HSE run on tetragonal InGaAl2N4 [P-42m, No. 111] finished: computed minimum vertical band gap = 2.961 eV
WC run on tetragonal NiPdGe [P4/nmm, No. 129], lattice fixed to that of IrPdGe finished: computed band gap = 0.0 eV
PET-OMat-S (machine-learned potential) run on zinc-blende CdSe [F-43m] (remark: without LO-TO splitting) finished: highest optical phonon frequency at Γ = 155 1/cm [expt.: zone-centre TO phonon 169 cm⁻¹ (zincblende, 300 K)]
revPBE+D3(BJ) run on orthorhombic InAlPSb [Pmm2, No. 25] finished: computed band gap = 0.4 eV
GGA-PBE run on trigonal PbSiGe2 [P3m1, No. 156] finished: density = 5.840 g/cm^3, average nearest-neighbor distance = 2.520 Å, lattice constant a = 4.203 Å, unit-cell edge length c = 7.073 Å, ⟨d⟩ from the Pb site to its 4 NNs = 2.704 Å
PET-OMat-S (machine-learned potential) run on Al2ZrO5 [Cmcm], +3% biaxial strain in the (001) plane finished: E(ε) − E(0) = 17.33 meV/atom, ⟨σ∥⟩ (tension positive) = 7.942 GPa
LDA (VWN) run on MgZnO2 [R-3m] (remark: doubtful: it includes the strain energy of another functional's geometry) finished: E − E(C2/m) = 4.03 meV/atom
DFT-LDA run on hexagonal ThNi2 [P6/mmm, No. 191] finished: heat of formation = -0.4 eV per atom
GGA-PBE run on BaCa2PbO [P4/mmm], -0.5% biaxial strain in the (100) plane finished: unit-cell edge length c = 5.383 Å, density = 5.383 g/cm^3, average nearest-neighbor distance = 2.754 Å, minimum distance from Ca to its nearest neighbors = 2.501 Å, first-shell Ca bond distance (max.) = 2.524 Å, strain component in the direction normal to (100) = 0.426 %
HSE06@PBE run on monoclinic Mg3Zn2O5 [C2/m, No. 12] finished: computed band gap = 4.2 eV
PBE0@PBE run on rhombohedral Ga2AsBr [R3m, No. 160], (0001) in-plane biaxial strain of +0.5% (remark: doubtful: the step to a band edge, which was taken from another method's bands, may not hold here) finished: computed band gap = 2.4 eV
r²SCAN run on monoclinic ZrHfO4 [P21/c, No. 14] (remark: doubtful) finished: electron effective mass = 0.82 m0
SevenNet-l3i5 (machine-learned potential) run on monoclinic Zn6GaAl3O12 [Cm, No. 8] finished: G_VRH = 49.16 GPa, aggregate Young's modulus Y (VRH) = 134.1 GPa, Poisson's ratio (Voigt–Reuss–Hill average) = 0.364, longitudinal wave velocity of the polycrystalline aggregate = 6.775 km s⁻¹, polycrystalline shear wave velocity = 3.133 km s⁻¹, ΘD (elastic) = 471.4 K
MACE-MPA-0 (machine-learned potential) run on CaLaBi2O6 [Fm-3m] finished: longitudinal wave velocity of the polycrystalline aggregate = 4.659 km s⁻¹, polycrystalline shear wave velocity = 2.239 km s⁻¹, ΘD (elastic) = 292.0 K
GGA-PBE run on Zr2Fe2AsI [R3m], at 10 GPa finished: computed band gap = 1.0 eV
GGA-PBEsol run on GeSe (germanium(II) selenide), 2D sheet, ε_biax = -1% in plane finished: average nearest-neighbor distance = 2.507 Å, vertical height h between the lowest and highest atoms = 2.668 Å, minimum distance from Se to its nearest neighbors = 2.507 Å, first-shell Se bond distance (max.) = 2.939 Å
PBE+D3(BJ) run on hexagonal ScNbSb2Cl2 [P-6m2, No. 187] finished: density of states within about 0.2 eV of the Fermi energy = 0.760 states/eV per atom
HSE run on MnBi2Se2Te2, sheet finished: net spin moment = 0.7 Bohr magnetons per atom
GGA-PBE run on orthorhombic InNbO4 (indium orthoniobate) [Cmmm, No. 65] finished: hole effective mass mh* harmonically averaged over directions = 1.975 m0
r²SCAN run on hexagonal Mg2Pt [P6222, No. 180], (10-10) in-plane biaxial strain of -2% finished: computed band gap = 0.0 eV
WC run on tetragonal MnCoPt3Ni3 [P-4m2, No. 115], -2.25% biaxial (001) strain at constant perpendicular cell length finished: density of states within about 0.2 eV of the Fermi energy = 1.299 states/eV per atom, largest atomic spin magnetic moment = 2.849 μ_B
r²SCAN run on hexagonal ScAl3C3 [P63/mmc, No. 194], +0.5% strain applied along the [0001] axis finished: min. optical phonon freq. at Γ (imag. as negative) = 62.02 1/cm
PET-OMat-S+D3(BJ) (machine-learned potential) run on ZrTiS2Se2, 2D sheet, uniaxial strain εyy = +2%, y in-plane and ⊥ shortest lattice vector finished: E(ε) − E(0) = 3.039 meV/atom, uniaxial stress (tension positive) = 1.301 N/m
WC run on SrSiCS, 2D sheet finished: computed band gap = 0.0 eV